Calculated properties

detailed balance with unit sticking on rev-vdW-DF2 gives the HCl adsorbate on the Si termination of TiSi(210) (axis convention b < c < a) (remark: this method missed its lab check on binding energies) a log10 of the desorption rate constant in s⁻¹ at 200 °C of 9.9, a log10 of the desorption rate constant in s⁻¹ at 300 °C of 10.6 and a log10 of the desorption rate constant in s⁻¹ at 400 °C of 11.1.